First-principles data

wurtzite AlN (P63mc, hexagonal), Mg–Y complex (MgAl–YAl), charge +1, spin 1, about C1 symmetry, nucleus: N with 2 Al at 1.88 to 1.91 Å, 1 Mg at 2.10 Å and 1 Y at 2.19 Å, with the most spin by HSE → ¹⁴N HFC principal value A_ii (lowest in magnitude) -2.32 MHz, intermediate-magnitude principal value of the ¹⁴N hyperfine tensor -4.63 MHz, largest-magnitude principal value of the ¹⁴N hyperfine tensor 45.9 MHz, core spin-polarisation contribution to the ¹⁴N Fermi contact term -17.5 MHz
beta-Si3N4 (P63/m), B on Si's site next to Hf on Si's site, charge 0, spin 1/2, about Cs symmetry, nucleus: N with 1 B at 1.59 Å, 1 Si at 1.76 Å and 1 Hf at 2.04 Å, with the most spin by HSE → ¹⁴N HFC principal value A_ii (lowest in magnitude) -8.70 MHz, intermediate-magnitude principal value of the ¹⁴N hyperfine tensor -9.26 MHz, largest-magnitude principal value of the ¹⁴N hyperfine tensor 94.8 MHz, core spin-polarisation contribution to the ¹⁴N Fermi contact term -34.6 MHz
wurtzite GaN, Be–vacancy complex (BeGa–VGa), charge -2, spin 1, about C1 symmetry, nucleus: N with 3 Ga at 1.92 to 1.93 Å, 3.63 Å from the atom with the most spin by HSE → ¹⁴N HFC principal value A_ii (lowest in magnitude) -0.68 MHz, intermediate-magnitude principal value of the ¹⁴N hyperfine tensor -0.80 MHz, largest-magnitude principal value of the ¹⁴N hyperfine tensor 56.9 MHz, core spin-polarisation contribution to the ¹⁴N Fermi contact term -19.6 MHz
Si2N2O (Cmc21, orthorhombic), Si-site Sc (ScSi), charge +1, spin 1, about C1 symmetry, nucleus: N with 2 Si at 1.75 to 1.76 Å and 1 Sc at 2.17 Å, with the most spin by HSE → ¹⁴N HFC principal value A_ii (lowest in magnitude) -5.33 MHz, intermediate-magnitude principal value of the ¹⁴N hyperfine tensor -6.22 MHz, largest-magnitude principal value of the ¹⁴N hyperfine tensor 49.5 MHz, core spin-polarisation contribution to the ¹⁴N Fermi contact term -18.5 MHz
BN (F-43m), Si on B's site next to Si on B's site, charge +1, spin 1/2, about C2v symmetry, nucleus: N with 3 B at 1.55 to 1.57 Å and 1 Si at 1.70 Å, 1.7 Å from the atom with the most spin, mean of 4 alike by HSE → ¹⁴N HFC principal value A_ii (lowest in magnitude) 15.3 MHz, intermediate-magnitude principal value of the ¹⁴N hyperfine tensor 15.5 MHz, largest-magnitude principal value of the ¹⁴N hyperfine tensor 20.7 MHz, core spin-polarisation contribution to the ¹⁴N Fermi contact term -1.11 MHz